Computed values

crystal	symmetry	functional	computed energy band gap [eV]
Hf2CoRhAs2	#6	HSE06	1.34
K6HBr3Cl2	#12	HSE06	5.03